compound & symmetry & theory & E_mix (ref. H5As3O10 and H5P3O10, both P-1) [meV atom⁻¹] \\
\hline
H5As2PO10 & P-1 & rev-vdW-DF2 & 45.06 \\